rev-vdW-DF2 predicts that the OOH adsorbate on the Ir(111) slab with a pre-existing adlayer of 1.9 Cp rings/nm² (periodic surface cell of 1.61 square nanometres) (remark: an adsorbed state may be short-lived; the layer has a lower arrangement that the search missed) has a shortest O–Ir bond length between adsorbate and surface of 1.99 Å, an internal O-O bond length of the adsorbate of 1.47 Å and a d_O–H of the adsorbed species of 1.00 Å.